Calculated properties

[HISS+SOC] MgScCu₂Ga₂ in P3̄m1, (112̄0) facet, 10.6 Å slab (remark: doubtful: it includes the strain energy of another functional's geometry): surface energy γ = 1.5 J/m²
[r2SCAN+D3(BJ)-ATM] LaAgOSe in P4/nmm, (101) surface, 11.2 Å film: surface energy γ = 1.0 J/m²
[PBEsol] Ag2Cu5 in R-3m, (10-11) surface, 11.5 Å film: surface energy γ = 1.2 J/m²
[MACE-MPA-0 (machine-learned potential)] Sc4Ru3Fe in I4/mmm, (100) surface, 8.9 Å film: surface energy γ = 1.7 J/m²
[PBEsol] Ti₂Mo₃Si₃ in Ibam, (100) facet, 9.6 Å slab: surface energy γ = 2.9 J/m²
[HSE06] Bi₂Pd in Fm3̄m, (110) facet, 11.9 Å slab (remark: doubtful: it includes the strain energy of another functional's geometry): surface energy γ = 0.5 J/m²
[MS2] LiRhSe₂ in P3̄m1, (101̄0) facet, 13.0 Å slab (remark: doubtful: it includes the strain energy of another functional's geometry): surface energy γ = 0.9 J/m²
[PBEsol] VHfTaC₃ in I4mm, (100) facet, 9.4 Å slab: surface energy γ = 3.3 J/m²
[r²SCAN] Rh₅Sn in C2/m, (010) facet, 3.9 Å slab: surface energy γ = 2.1 J/m²
[HISS] Mg₄La₂PtPd in Amm2, (010) facet, 10.7 Å slab (remark: doubtful: it includes the strain energy of another functional's geometry): surface energy γ = 1.0 J/m²
[HSE06] LaRhNiSnSb in P4/nmm, (100) facet, 6.6 Å slab (remark: doubtful: it includes the strain energy of another functional's geometry): surface energy γ = 1.2 J/m²
[SG4] Nb3WMo2 in Imma, (001) surface, 20.3 Å film (remark: doubtful: it includes the strain energy of another functional's geometry): surface energy γ = 3.0 J/m²